Computed values

formula  space group  theory  remark  reciprocal of the direction-averaged inverse hole effective mass [m_0]
Sr2SnS3  C2/c  AK13  doubtful  0.728